Computed values

rhombohedral Ti2Nb2Ru (#166) by PET-OMat-S (machine-learned potential) (remark: doubtful: the cell and its end members may not have kept one structure) → energy of mixing from Ti4Ru and Nb4Ru in the R-3m structure 50.27 meV/atom